First-principles data

According to r2SCAN+rVV10, wurtzite AlN co-doped with Ca (25% of cation sites) and Zr (25% of cation sites) (stress-free, Al24Ca12Zr12N48 SQS supercell, one configuration) (remark: this method missed its lab check) has an ion-clamped dielectric constant perpendicular to c of 5.42 and an ion-clamped dielectric constant parallel to c of 5.59.
According to r2SCAN+rVV10, wurtzite AlN with Be on 2.08% of the cation sites and O on 2.08% of the anion sites (stress-free, one quasi-random Al47BeN47O cell) (remark: this method missed its lab check) has an ion-clamped dielectric constant perpendicular to c of 4.16 and an ion-clamped dielectric constant parallel to c of 4.35.
According to r2SCAN+rVV10, wurtzite Al0.67Sc0.33N with Ge on 12.5% of the cation sites and compensating vacancies on 4.17% of the cation sites (stress-free, one quasi-random Al24Sc16Ge6N48 cell) (remark: this method missed its lab check) has an ion-clamped dielectric constant perpendicular to c of 5.14 and an ion-clamped dielectric constant parallel to c of 5.35.
According to r2SCAN+rVV10, wurtzite GaN co-doped with Li (12.5% of cation sites) and Ta (12.5% of cation sites) (stress-free, Ga36Li6Ta6N48 SQS supercell, one configuration) (remark: this method missed its lab check) has an ion-clamped dielectric constant perpendicular to c of 5.98 and an ion-clamped dielectric constant parallel to c of 6.38.
According to r2SCAN+rVV10, wurtzite AlN co-doped with Mg (16.7% of cation sites) and Hf (16.7% of cation sites) (film orientation (0001), +3% biaxial strain, Al32Mg8Hf8N48 simulation cell, one quasi-random structure) (remark: this method missed its lab check) has an ion-clamped dielectric constant perpendicular to c of 4.83 and an ion-clamped dielectric constant parallel to c of 5.11.
At the HSE06 level, wurtzite GaN co-doped with Mg (12.5% of cation sites) and Zr (12.5% of cation sites) (stress-free, Ga36Mg6Zr6N48 SQS supercell, one configuration) (remark: the same calculation in r2SCAN+rVV10 missed its lab check) shows an ion-clamped dielectric constant perpendicular to c of 5.30 and an ion-clamped dielectric constant parallel to c of 5.49.
At the r2SCAN+rVV10 level, wurtzite-type Ga0.75Sc0.25N with yttrium substituted on 2.08% of the cation sites (stress-free, Ga35Sc12YN48 SQS supercell, one configuration) (remark: this method missed its lab check) shows an ion-clamped dielectric constant perpendicular to c of 5.72 and an ion-clamped dielectric constant parallel to c of 5.86.
At the r2SCAN+rVV10 level, wurtzite-type AlN with lanthanum substituted on 16.7% of the cation sites (film orientation (0001), +3% biaxial strain, Al40La8N48 simulation cell, one quasi-random structure) (remark: this method missed its lab check) shows an ion-clamped dielectric constant perpendicular to c of 5.18 and an ion-clamped dielectric constant parallel to c of 5.23.
At the LDA level, wurtzite Al0.67Sc0.33N with Ga on 16.7% of the cation sites ((0001) film at 0% biaxial strain, one quasi-random Al24Sc16Ga8N48 cell) (remark: the same calculation in r2SCAN+rVV10 missed its lab check) shows an ion-clamped dielectric constant perpendicular to c of 5.55 and an ion-clamped dielectric constant parallel to c of 5.84.
At the LDA level, charge-compensated wurtzite AlN with 4.17% of the cation sites and 4.17% of the N sites vacant (fully relaxed Al46N46 supercell) (remark: the same calculation in r2SCAN+rVV10 missed its lab check) shows an ion-clamped dielectric constant perpendicular to c of 4.47 and an ion-clamped dielectric constant parallel to c of 4.63.
At the HSE06 level, wurtzite GaN with Ca on 16.7% of the cation sites and Zr on 16.7% of the cation sites (stress-free, one quasi-random Ga32Ca8Zr8N48 cell) (remark: the same calculation in r2SCAN+rVV10 missed its lab check) shows an ion-clamped dielectric constant perpendicular to c of 5.50 and an ion-clamped dielectric constant parallel to c of 5.59.
According to r²SCAN, wurtzite-type ZnO with magnesium substituted on 50% of the cation sites (film orientation (0001), -2% biaxial strain, Zn24Mg24O48 simulation cell, one quasi-random structure) (remark: the same calculation in r2SCAN+rVV10 missed its lab check) has an ion-clamped dielectric constant perpendicular to c of 3.36 and an ion-clamped dielectric constant parallel to c of 3.46.